DFT results

Within rev-vdW-DF2, the (011) surface of Rh2Si [Pnma] (outer planes as cut: Rh2/Rh2/Rh2/Si2 at depths of 0.0/0.4/1.3/1.4 Å, axes: 5.5 × 3.9 × 7.4 Å) (remark: not checked against measurements) is found to have a WF of 5.00 eV. Within ωB97M-V//ωB97X-D3(BJ), gaseous TaEtCl4 (name: tetrachloro(ethyl)tantalum) (remark: not checked against measurements) is found to have a vertical ionization potential of 10.31 eV, an AIE of 8.72 eV, an electron affinity at the fixed neutral geometry of 1.99 eV, an adiabatic electron affinity EA_ad of 2.28 eV and an anion VDE of 2.56 eV. a single gas-phase pair of neutral H and Ar atoms (state: lowest found, energy reference: free atoms) was studied in scalar-relativistic CCSD(T) (remark: not checked against measurements), where its interaction energy at a separation of 0.05 Å equals 3726.9 eV, its interaction energy at a separation of 0.07 Å equals 2390.8 eV, its interaction energy at a separation of 0.1 Å equals 1433.1 eV, its interaction energy at a separation of 0.125 Å equals 1013.7 eV, its interaction energy at a separation of 0.15 Å equals 753.3 eV and its interaction energy at a separation of 0.2 Å equals 462.8 eV. Within r²SCAN+rVV10, the etch step (*Ge)(*Si)SiF2 + F2(g) → (*Si)SiF3 + *GeF (F2 breaking the Si-Ge back bond; once the site has reacted with 1 F2) on Si0.5Ge0.5(100)-(2×1) slab with every dimer atom bonded to a single F (starting bonds around one Si of the site, in Å: r(Si–F) = 1.59 and 1.59, r(Si–Si) = 2.34, r(Si–Ge) = 2.38, lateral cell area 1.22 nm²) (remark: one random arrangement of the alloy) is found to have a zero-point vibrational energy correction to the adsorption energy before reaction of 0.02 eV and a change in zero-point energy from the separated reactants to the product of 0.07 eV.